Calculated properties

[r2SCAN+rVV10 on r2SCAN geometries] Si(111) with an on-top H monolayer (one per top Si) in which Cl replaces H at an areal density of 2.6 nm⁻², recoil ejection of SiCl from the surface, SiCl group with 3 Si–Si bonds to the solid and its Si at 2.08 Å below the outermost atom, launched as a whole along the outward normal, 1.15 nm² surface cell, T = 0 K (remark: the same calculation in r2SCAN missed its lab check on differences between elements' cohesive energies): single-point removal energy of neutral SiCl with no geometry optimization = 6.53 eV